{"compound": "amorphous ZnO–SnO₂ (73 mol% ZnO, 27 mol% SnO₂)", "method": "DFT (r2SCAN)", "remark": "a learned potential made the glass", "static dielectric constant": 14.360}
{"compound": "amorphous Si₃₆Te₃₁Se₃₃ (at.%)", "method": "DFT (r2SCAN)", "remark": "a learned potential made the glass", "static dielectric constant": 7.971}
{"compound": "amorphous In₂O₃–ZnO (41.8 mol% In₂O₃, 58.2 mol% ZnO)", "method": "DFT (r2SCAN)", "remark": "a learned potential made the glass", "static dielectric constant": 14.708}
{"compound": "amorphous Ge14As8Se78", "method": "DFT (r2SCAN)", "remark": "a learned potential made the glass", "static dielectric constant": 8.383}
{"compound": "amorphous B₅₆N₄₄ (at.%, mass density 3.434 g cm⁻³)", "method": "DFT (r2SCAN)", "remark": "a learned potential made the glass", "static dielectric constant": 9.331}
{"compound": "amorphous Ti33Pb28Nb20Si19 oxide", "method": "DFT (r2SCAN)", "remark": "a learned potential made the glass", "static dielectric constant": 19.886}
{"compound": "amorphous (CaO)₀.₄₃₁(Al₂O₃)₀.₁₉₈(SiO₂)₀.₃₇₁", "method": "DFT (r2SCAN)", "remark": "a learned potential made the glass", "static dielectric constant": 8.469}
{"compound": "amorphous (Al₂O₃)₀.₈₃(Nb₂O₅)₀.₁₇", "method": "DFT (r2SCAN)", "remark": "a learned potential made the glass", "static dielectric constant": 11.160}
{"compound": "amorphous Ge₂₀Se₇₃S₇ (at.%)", "method": "DFT (r2SCAN)", "remark": "a learned potential made the glass", "static dielectric constant": 7.191}
{"compound": "amorphous Al67Ge33 oxide", "method": "DFT (r2SCAN)", "remark": "a learned potential made the glass", "static dielectric constant": 9.135}
{"compound": "amorphous (In₂O₃)₀.₅₆₇(SnO₂)₀.₂₃₃(Ga₂O₃)₀.₁(ZnO)₀.₁", "method": "DFT (r2SCAN)", "remark": "a learned potential made the glass", "static dielectric constant": 14.844}
{"compound": "amorphous ZnO–SnO₂ (66 mol% ZnO, 34 mol% SnO₂)", "method": "DFT (r2SCAN)", "remark": "a learned potential made the glass", "static dielectric constant": 14.218}